At the r²SCAN level, ordered Sr0.5Ca0.5Zn2 [Imm2] shows a mean Bader charge on strontium atoms of 1.29 e, a mean Bader charge on calcium atoms of 1.35 e and a mean Bader charge on zinc atoms of -0.66 e.
According to r²SCAN, ZnCu7Ni4 [P-1] has a mean Bader charge on nickel atoms of -0.07 e, a mean Bader charge on copper atoms of 0.00 e and a mean Bader charge on zinc atoms of 0.29 e.
At the r2SCAN+rVV10 level, CmI3 [R-3] shows an average Bader charge of Cm of 1.79 e and a mean Bader charge on iodine atoms of -0.60 e.
According to r2SCAN+U+rVV10, MnZn2RbCl8 [P-1] has a mean Bader charge on rubidium atoms of 0.89 e, a mean Bader charge on zinc atoms of 1.17 e, a mean Bader charge on manganese atoms of 1.61 e and a mean Bader charge on chlorine atoms of -0.61 e.
At the r²SCAN level, Al7Ag2Sc3 [R-3m] shows a mean Bader charge on scandium atoms of 1.44 e, a mean Bader charge on silver atoms of -1.60 e and a mean Bader charge on aluminum atoms of -0.16 e.
At the r²SCAN level, CaMg8Al4 [I4/mmm] shows a mean Bader charge on calcium atoms of 1.31 e, a mean Bader charge on magnesium atoms of 1.19 e and a mean Bader charge on aluminum atoms of -2.53 e.
At the r²SCAN level, Ga8InZn2 [Cm] shows a mean Bader charge on zinc atoms of 0.02 e, a mean Bader charge on indium atoms of 0.29 e and a mean Bader charge on gallium atoms of -0.04 e.
According to r2SCAN+rVV10, MnSrBaTe3 [Cmcm] has a mean Bader charge on barium atoms of 1.44 e, a mean Bader charge on strontium atoms of 1.46 e, a mean Bader charge on manganese atoms of 0.87 e and a mean Bader charge on tellurium atoms of -1.26 e.
According to r2SCAN+rVV10, CaFrP [P4/nmm] has a mean Bader charge on francium atoms of 0.67 e, a mean Bader charge on calcium atoms of 1.39 e and a mean Bader charge on phosphorus atoms of -2.05 e.
According to r²SCAN, SnAl2S4 [Cccm] has a mean Bader charge on aluminum atoms of 2.35 e, a mean Bader charge on tin atoms of 1.20 e and a mean Bader charge on sulfur atoms of -1.47 e.
At the r2SCAN+rVV10 level, Fr4As2O5 [Cm] shows a mean Bader charge on francium atoms of 0.85 e, a mean Bader charge on arsenic atoms of 1.60 e and a mean Bader charge on oxygen atoms of -1.32 e.
At the r²SCAN level, InZnPtPd [F-43m] shows a mean Bader charge on palladium atoms of -0.43 e, a mean Bader charge on platinum atoms of -0.98 e, a mean Bader charge on zinc atoms of 0.56 e and a mean Bader charge on indium atoms of 0.85 e.
According to r²SCAN, Cu4Ni2Sr3P6 [Immm] has a mean Bader charge on strontium atoms of 1.41 e, a mean Bader charge on nickel atoms of 0.10 e, a mean Bader charge on copper atoms of 0.20 e and a mean Bader charge on phosphorus atoms of -0.87 e.
According to r²SCAN, Zn3RhSc4 [P4/mmm] has a mean Bader charge on scandium atoms of 1.49 e, a mean Bader charge on rhodium atoms of -1.83 e and a mean Bader charge on zinc atoms of -1.37 e.
At the r2SCAN+U level, BiCuF6 [Fm-3m] shows a mean Bader charge on bismuth atoms of 2.43 e, a mean Bader charge on copper atoms of 1.75 e and a mean Bader charge on fluorine atoms of -0.70 e.
At the r²SCAN level, Ti4C3 [R-3m] shows a mean Bader charge on titanium atoms of 1.44 e and a mean Bader charge on carbon atoms of -1.92 e.
At the r2SCAN+U level, PuSc2Ba3O9 [P-3m1] shows a mean Bader charge on barium atoms of 1.59 e, a mean Bader charge on scandium atoms of 2.07 e, a mean Bader charge on plutonium atoms of 2.62 e and a mean Bader charge on oxygen atoms of -1.28 e.
At the r²SCAN level, SnNi4La2P3 [P-4m2] shows a mean Bader charge on lanthanum atoms of 1.54 e, a mean Bader charge on nickel atoms of -0.17 e, a mean Bader charge on tin atoms of 0.24 e and a mean Bader charge on phosphorus atoms of -0.88 e.
According to r²SCAN, V3Bi2S6 [P6_3/mcm] has a mean Bader charge on bismuth atoms of 0.52 e, a mean Bader charge on vanadium atoms of 1.47 e and a mean Bader charge on sulfur atoms of -0.91 e.
At the r2SCAN+rVV10 level, GaAu2Sr6 [Fmmm] shows a mean Bader charge on strontium atoms of 1.03 e, a mean Bader charge on gold atoms of -2.09 e and a mean Bader charge on gallium atoms of -1.97 e.
According to r2SCAN+rVV10, Zn2YbSb2 [P-3m1] has a mean Bader charge on ytterbium atoms of 1.40 e, a mean Bader charge on zinc atoms of 0.36 e and a mean Bader charge on antimony atoms of -1.06 e.
According to r²SCAN, Al2CoMn [P4/mmm] has a mean Bader charge on manganese atoms of -1.11 e, a mean Bader charge on cobalt atoms of -1.84 e and a mean Bader charge on aluminum atoms of 1.47 e.
According to r²SCAN, Rh4CrMg3 [P4/mmm] has a mean Bader charge on magnesium atoms of 1.59 e, a mean Bader charge on chromium atoms of 0.90 e and a mean Bader charge on rhodium atoms of -1.41 e.
According to r2SCAN+rVV10, NpBa2Tl3Te6 [C2/m] has a mean Bader charge on thallium atoms of 0.47 e, a mean Bader charge on barium atoms of 1.39 e, a mean Bader charge on neptunium atoms of 1.68 e and a mean Bader charge on tellurium atoms of -0.98 e.